Simulation summary

Calculations on ScTiN₂ [P4/mmm] (external pressure of 15 GPa) with DFT-r2SCAN yield a volume per atom of 9.9 Å³ per atom.

With r²SCAN+rVV10, we obtain for Rb₂PbCuBr₆ [Fm3̄m] a calculated E_gap of 0.00 eV.

Calculations on CdCuO₂ [P3m1] (uniaxial strain ∥ [0001]: +0.8%) with DFT (LDA) (remark: doubtful) yield an energy relative to the unstrained structure of 0.268 meV/atom and a uniaxial tensile stress (negative in compression) of 0.992 GPa.

Calculations on ordered Mg₀.₅Zn₀.₅O [P3m1] (P3m1 site ordering, fraction of unlike pairs = 33%) with DFT-PBEsol yield a formation energy from the elements of -2.08 eV/atom.

With PBE+U, we obtain for LiEuP [Pnma] a lattice parameter along the a axis of 7.360 Å, a lattice constant b of 4.351 Å and a c-axis lattice parameter of 7.917 Å.

Calculations on TlPbI3 [Pm-3m] with revPBE yield a minimum optical phonon frequency ω_min at the Γ point (imaginary modes negative) of -35.06 cm^-1.

With PBE0@PBE, we obtain for hexagonal La2O3 [P-3m1] (remark: doubtful: the step to a band edge, which was taken from another method's bands, may not hold here) a calculated E_gap of 6.47 eV. When La2O3 (P-3m1) is measured, the band gap is 6.0 eV (indirect, approximate).

With GFN1-xTB (tight binding), we obtain for ordered MoSSe₀.₇₅Te₀.₂₅ [P3m1] (remark: doubtful: it relaxed to a cell whose proportions differ from the given one's by over 8%) a volume per atom of 18.9 Å³ per atom.